DFT results

[r²SCAN+U] Ni2FeGeO6 (space group P1): magnetic moment = 0.00 μB/atom
[DFT-r2SCAN] La2Rh4Ge3Sb (space group P-4m2): lanthanum electric field gradient (V_zz) = 4.54 ×10²¹ V/m², EFG asymmetry parameter η at the La site = 0.17, magnitude of the La quadrupole coupling constant = 22.6 MHz, highest zero-field quadrupole resonance frequency of the La nuclei = 4.83 MHz, antimony electric field gradient (V_zz) = -16.8 ×10²¹ V/m², EFG asymmetry parameter η at the Sb site = 0.00
[DFT-r2SCAN] Ca3In2Ge3 (space group Cmcm): minimum indium–germanium bond distance d_min = 2.78 angstrom, minimum calcium–germanium bond distance d_min = 3.06 angstrom
[DFT-r2SCAN] Ba2Au4ZnSn3 (space group P-4m2): bulk resistivity times mean free path along the axis where the product is largest = 28.0 ×10⁻¹⁶ Ω m²
[DFT-r2SCAN] Zr6IrBi2 (space group P-62m): ε_1 at 633 nm = 0.66, imaginary part of the dielectric constant at a wavelength of 633 nm = 21
[DFT-r2SCAN] Sc3Zr2Ni2 (space group C2/m): zirconium electric field gradient (V_zz) = 1.35 ×10²¹ V/m², EFG asymmetry parameter η at the Zr site = 0.34, magnitude of the Zr quadrupole coupling constant = 5.75 MHz, highest zero-field quadrupole resonance frequency of the Zr nuclei = 1.69 MHz, nickel electric field gradient (V_zz) = 4.54 ×10²¹ V/m², EFG asymmetry parameter η at the Ni site = 0.30
[DFT-r2SCAN] Zr4RhCu (space group I422) (remark: metallic, and in good metals electrons carry most of the heat): Pugh ratio (K/G) = 5.34, speed of longitudinal sound waves = 4.56 km s⁻¹, S-wave velocity V_S = 1.76 km s⁻¹, average sound velocity = 2.00 km s⁻¹, T_Debye = 222 K, κ_L,min = 0.62 W m⁻¹ K⁻¹
[DFT-r2SCAN] BaCu2Ge2 (space group I4/mmm): modulus of rigidity = 36.5 GPa, modulus of elasticity = 92.7 GPa, Poisson's ratio = 0.27, calculated density = 6.78 g/cc, bulk modulus (K) = 65.2 GPa, universal anisotropy index A^U = 0.72
[DFT-r2SCAN] Sc2ZrZnN (space group P4/mmm): scandium 3d density of states at the Fermi energy per eV per scandium atom = 0.52, zirconium 4d density of states at the Fermi energy per eV per zirconium atom = 0.71, zinc 3d density of states at the Fermi energy per eV per zinc atom = 0.017, nitrogen 2p density of states at the Fermi energy per eV per nitrogen atom = 0.034
[DFT-HSE06] FeAs4 (space group C2/c): computed E_g = 1.37 eV
[r²SCAN+U] SrV2O(PO4)2 (space group Pnma): elastic stiffness C11 = 221 GPa, elastic stiffness C12 = 98.7 GPa, elastic stiffness C13 = 57.8 GPa, elastic stiffness C22 = 259 GPa, elastic stiffness C23 = 33.8 GPa, elastic stiffness C33 = 120 GPa
[DFT-r2SCAN] ScNiIr2 (space group P4/mmm): magnitude of the Ni quadrupole coupling constant = 7.56 MHz, highest zero-field quadrupole resonance frequency of the Ni nuclei = 3.78 MHz
[DFT-r2SCAN] Hf4In5Al (space group P4/m): per-atom electron population of the occupied Al(3p) states = 2.0, centre of gravity of the occupied Al 3p states with respect to the Fermi energy = -3.53 eV
[DFT-r2SCAN] ordered FeSe0.5S1.5 (space group Pm): elastic stiffness C11 = 294 GPa, elastic stiffness C12 = 95.2 GPa, elastic stiffness C13 = 38.2 GPa, elastic stiffness C22 = 291 GPa, elastic stiffness C23 = 39.9 GPa, elastic stiffness C33 = 379 GPa
[DFT-r2SCAN] Ba3Pd2Au4 (space group C2/m): interband ε_2 at 0.5 eV = 24, interband ε_2 at 0.75 eV = 7.8, interband ε_2 at 1 eV = 7.7, interband ε_2 at 1.25 eV = 12, interband ε_2 at 1.5 eV = 13, interband ε_2 at 2 eV = 10
[r²SCAN+rVV10] VW2Se2S4 (space group P3m1): pressure coefficient of the band gap dE_g/dP = -61.3 meV/GPa, computed change in band gap per unit volumetric strain = 2.13 eV, fractional change in magnetic moment per fractional change in volume = 0.42, bulk modulus (K) = 34.8 GPa